First-principles data

Task: estimate the r2SCAN result for Li2ZnGeO4 (space group Pc, No. 7).
Answer: electron band mass 0.44 m_e

Task: estimate the r2SCAN+rVV10 result for SiS2-type BeI2.
Answer: electron band mass 0.89 m_e

Task: estimate the r2SCAN+rVV10 result for NaBiH2F8 (space group P-1, No. 2).
Answer: electron band mass 1.60 m_e

Q: What does r2SCAN give for NaCrP2S6 (space group P2_1/c, No. 14)?
A: The electron band mass is 13.00 m_e.

Q: What does r2SCAN+U give for Rb2MnU3O12 (space group R-3m, No. 166)?
A: The electron band mass is 5.60 m_e.

Q: What does r2SCAN+rVV10 give for Te2O3F2 (space group P-1)?
A: The electron band mass is 0.92 m_e.

Q: What does r2SCAN give for Na3PdRh3O8 (space group R-3m, No. 166)?
A: The electron band mass is 1.60 m_e.

Q: What does r2SCAN+U give for UNbO5 (space group P222_1, No. 17)?
A: The electron band mass is 2.10 m_e.